{"formula": "(010)-oriented ordered Mg0.2Zn0.8Se0.8Te0.2 surface", "sg": "Cm, #8", "case": "d_slab = 8.2 Å", "xc": "HISS", "ionization energy [eV]": 6.59}